ordered Cs2AgP0.5As0.5 in Amm2 | MS1 (remark: doubtful) | conduction-band effective mass: 0.50 m_e
KLuO2 in P63/mmc | LDA | elastic stiffness constant C13: 43.69 GPa | elastic stiffness constant C33: 183.7 GPa | elastic stiffness constant C44: 41.41 GPa | Hill-averaged Poisson ratio: 0.250 | polycrystalline longitudinal elastic wave velocity vl: 5.130 km/s | speed of sound (shear waves, polycrystal): 2.960 km/s
ordered SnS0.25Se0.25Te0.5 in R3m, (11-20) biaxial strain, ε = +2.4% | revPBE0 (remark: doubtful: the cells may differ in a second way, such as a distortion that only some of them made, so their differences needn't come from the stated change) | calculated electronic band gap: 1.01 eV
ordered Nb2Ge0.5Si0.5N in P-6m2 | HISS+SOC | calculated electronic band gap: 0.00 eV
GaAl2N3 in P4/nmm | PET-OMat-S+D3(BJ) (machine-learned potential) | lattice thermal conductivity at 300 K, averaged over x, y and z: 19.92 W/m-K | κ_lat ⊥ c at 300 K: 21.97 W/m-K | lattice thermal conductivity κL along c at 300 K: 15.81 W/m-K | isotopically pure lattice thermal conductivity κ_pure at 300 K, averaged over x, y and z: 20.04 W/m-K
Mn3Ir in Pm-3m | rMS-RPBEl (remark: doubtful) | total magnetic moment per atom: 0.77 μB/atom
Cs2LiRhCl6 in P-3m1 | PET-OMAD-S (machine-learned potential) | bulk modulus K: 13 GPa
CuRh2Pt in I4/mmm | GGA-PBEsol | average vF: 2.814 10⁵ m/s | isotropic shear modulus μ (Hill approximation): 107.0 GPa | polycrystalline Young's modulus (Hill): 282.6 GPa | elastic stiffness constant C11: 356.2 GPa | elastic stiffness constant C12: 210.9 GPa | elastic stiffness constant C13: 214.1 GPa